First-principles data

With r²SCAN+rVV10, we obtain for amorphous HfO2 with 10.0 HBr nm⁻² adsorbed on the clean surface (surface area of 1.20 nm² per cell) (remark: a rebuilt layer, which a real surface needn't reach; from a provisional projection; one patch of a glass that a learned potential made) an average O-Hf back-bond ICOHP before surface modification (bonds that stay intact, surface O that receives 1 added H) of -5.48 eV and a mean ICOHP per intact O–Hf back bond in the modified surface, surface O carrying 1 added H of -3.62 eV.